Task: estimate the HSE06 result for trigonal V3Mg2S5 in P-3m1.
Answer: calculated direct gap Eg^dir 3.00 eV

Task: estimate the r2SCAN+rVV10 result for tetragonal Al2CoSe4 in P-42_1m.
Answer: calculated direct gap Eg^dir 1.44 eV

Task: estimate the HSE06 result for LiTh3SbO5 in P4/nmm.
Answer: calculated direct gap Eg^dir 1.03 eV

Task: estimate the r2SCAN result for hexagonal MoBaO3 in P6_3/mmc.
Answer: calculated direct gap Eg^dir 0.27 eV and calculated band-gap energy (incl. SOC) 0.26 eV

Task: estimate the HSE06 result for tetragonal MnCuLa2PO2Te in P4/nmm.
Answer: calculated direct gap Eg^dir 1.38 eV

Task: estimate the r2SCAN+U result for monoclinic FeNiSmCaO6 in Pc (remark: 4f levels left out).
Answer: calculated direct gap Eg^dir 0.42 eV

Task: estimate the HSE06 result for monoclinic Be4SiN4 in P2/m.
Answer: calculated direct gap Eg^dir 5.78 eV

Task: estimate the r2SCAN result for trigonal Zr3BN5 in P3.
Answer: calculated direct gap Eg^dir 0.64 eV

Task: estimate the HSE06 result for triclinic Be3(BO3)(CO3)(OH) in P1.
Answer: calculated direct gap Eg^dir 7.60 eV, theoretical density 2.34 g/cm^3 and energy relative to competing phases 30 meV/atom

Q: What does HSE06 give for rhombohedral Cr3KCs2H12 in R-3m?
A: The calculated direct gap Eg^dir is 3.33 eV.

Q: What does HSE06 give for monoclinic SbNS2F6 in C2/m?
A: The calculated direct gap Eg^dir is 3.46 eV.

Task: estimate the HSE06 result for MgSO3·5H2O in P1.
Answer: calculated direct gap Eg^dir 6.77 eV